Computed values

## monoclinic Co3RhAs4 (Pm, #6)
PET-OMat-S (machine-learned potential) results
G_Hill: 69.89 GPa
Young's modulus (Voigt–Reuss–Hill average): 181.9 GPa
highest Γ-point phonon frequency of the simulation cell: 282.0 cm^-1
E_mix (ref. RhAs and CoAs, both Pnma): 16.32 meV atom⁻¹
Poisson's ratio (Voigt–Reuss–Hill average): 0.302
longitudinal sound velocity vl (polycrystalline): 5.372 km s⁻¹

## trigonal In4Al2AsSb5 (P3m1, #156)
WC results
remark: doubtful: it includes the strain energy of another functional's geometry
formation energy per atom: -0.09 eV per atom

## monoclinic ordered LiGa0.5Al0.5SeS (C2, #5), lattice parameters set to Li2InAlSe2S2 values
PBEsol results
remark: without LO-TO splitting
highest phonon wavenumber at q = 0 (without LO–TO splitting): 406 cm^-1

## Ir2PdIn2Ga (I4mm)
MS0 results
average volume per atom: 15.8 A^3/atom

## tetragonal LaPt2GaGe (I4mm, #107)
HSE06 results
calculated band gap: 0.00 eV

## CdCu4 (I4/m)
r2SCAN+SOC results
near-Fermi-level density of states (DOS, window half-width ≈ 0.2 eV): 0.276 states/eV per atom

## tetragonal BeInAlSe4 (I-4, #82)
WC results
calculated band gap: 1.57 eV

## rhombohedral CdHg2S2Se (R3m, #160)
r2SCAN results
remark: without LO-TO splitting
highest phonon wavenumber at q = 0 (without LO–TO splitting): 280 cm^-1

## monoclinic ordered Sc3SiTe0.5Se1.5 (C2, #5)
r2SCAN+SOC results
formation energy per atom: -1.46 eV per atom

## rhombohedral NaSr2InBr6 (R3, #146)
GAM results
remark: doubtful: it includes the strain energy of another functional's geometry
formation energy per atom: -1.70 eV per atom

## orthorhombic CaLaNi2Si4 (Amm2, #38), under 4 GPa
r2SCAN results
maximum first-shell Si–neighbour separation r_max: 2.396 Å
relative volume change: -3.442 %

## hexagonal NaMgAs (P-6m2, #187)
HISS results
calculated minimum direct band gap: 1.516 eV

## VAl (P21/m)
HSE06 results
calculated band gap: 0.00 eV

## triclinic BeInAlSeS3 (P1, #1)
HSE06 results
average volume per atom: 21.7 A^3/atom

## tetragonal BaMg2AgAu (I4mm, #107)
PET-OMat-S (machine-learned potential) results
average volume per atom: 26.6 A^3/atom

## tetragonal MnNi5P (P4/mmm, #123)
PET-OMat-S (machine-learned potential) results
average volume per atom: 11.5 A^3/atom

## rhombohedral Sc2YGaN4 (R3m, #160)
PET-OMat-S (machine-learned potential) results
single-crystal elastic constant C44: 67.31 GPa
Poisson's ratio (Voigt–Reuss–Hill average): 0.319
longitudinal sound velocity vl (polycrystalline): 7.209 km s⁻¹
transverse elastic wave velocity in the polycrystal: 3.714 km s⁻¹
θD^el: 542.8 K

## orthorhombic Bi2SO6 (Ccce, #68)
PBEsol results
static dielectric constant κ: 44.2

## tetragonal PbSn4SeTe4 (I4mm, #107)
r2SCAN results
calculated band gap: 0.27 eV

## cubic Ca3GaO (Pm-3m, #221), +1.6% biaxial strain parallel to (001)
HSEsol results
remark: doubtful
lowest optical phonon frequency at Γ (imaginary shown as negative): 108.0 cm^-1

## tetragonal La2PdGa (P4/mmm, #123)
HSE06 results
near-Fermi-level density of states (DOS, window half-width ≈ 0.2 eV): 0.496 states/eV per atom
⟨vF⟩: 4.591 10⁵ m/s

## γ-InSe (R3m, #160), -3% [1-100] uniaxial strain
LDA results
lowest optical phonon frequency at Γ (imaginary shown as negative): 39.49 cm^-1

## rhombohedral LuCoH6 (R-3m, #166), +0.75% biaxial strain parallel to (0001)
r2SCAN results
lattice constant a: 4.231 Å
c-axis length: 10.91 Å
mass density: 7.068 g/cm3
average nearest-neighbor distance: 1.603 Å
shortest Lu–neighbor distance in the first coordination shell: 2.333 Å
maximum first-shell Lu–neighbour separation r_max: 2.333 Å

## monoclinic SbNS2F6 (C2/m, #12)
PET-OMat-S+D3(BJ) (machine-learned potential) results
remark: without LO-TO splitting
highest phonon wavenumber at q = 0 (without LO–TO splitting): 1504 cm^-1